Simulation summary

amorphous Ga-Zn oxide (Ga:Zn = 1:2), O atom (neighbours Ga at 1.83 Å (which has 4 O), Ga at 1.83 Å (4 O), Zn at 2.00 Å (5 O)), defect-free, quenched sample 4 by r2SCAN (remark: not checked against measurements; a learned potential made the glass) -> initial-state O 1s core-level shift (CLS) from the mean O binding energy in the defect-free film -0.06 eV